DFT results

amorphous SiO2 with a surface OH concentration of 4.1 × 10¹⁴ cm⁻², etch step (*O)3SiF + CH3F(g) → (*O)2SiF2 + *OCH3 (CH3F breaking the Si-O back bond), attack on the 1.63 Å bond of the Si with pre-reaction bonds to F (1.58 Å) and O (1.60, 1.61, 1.63 Å), in a cell of 1.45 nm² | rev-vdW-DF2//r2SCAN+rVV10 (remark: r2SCAN+rVV10 missed its lab check on barriers; one patch of a glass that a learned potential made; one site of one small amorphous model; the reference surface relaxed to a lower form; the surface is metastable, as it has a lower form) | activation energy Ea with respect to the adsorbed reactant state: 2.36 eV | TS energy relative to isolated reactants: 2.00 eV | activation energy of the reverse reaction: 3.41 eV | effective activation energy Ea,eff (greatest rise from any state to any later state): 2.36 eV